formula  space group  functional  remark  magnetic moment [μB/atom]
PbIF7  P-421m  PBE  -  0.0
CsB2O3F  P3  HSE06  -  0.0
MgVReO7  R3  r2SCAN  -  0.0
lithium molybdate (Li2MoO4)  P-1  PBEsol  -  0.0
Ca2SbI  R-3m  r²SCAN+rVV10  -  0.0
alpha-chromium oxyhydroxide  R-3m  r²SCAN+rVV10  -  0.0
LiWF4  P2/c  r²SCAN+U  -  0.0
Li2AuSn2  I41/amd  r2SCAN  -  0.0
ZnAlCrO4  P-4m2  r²SCAN+U  -  0.0
anti-Ruddlesden–Popper Ca4Bi2O  -  r²SCAN+rVV10  -  0.0
lithium fluoride (LiF)  Immm  r²SCAN+rVV10  -  0.0
ScTi2Se4  Cmmm  r2SCAN  -  0.0
MnRhSbO6  P42nm  r²SCAN+U  the magnetic order is undecided  0.3
Mn2NiZnC  P4/mmm  r2SCAN  -  0.0
calcium peroxide (CaO2)  I41/acd  r2SCAN  -  0.0
AgCd2I7  I212121  PBE  -  0.0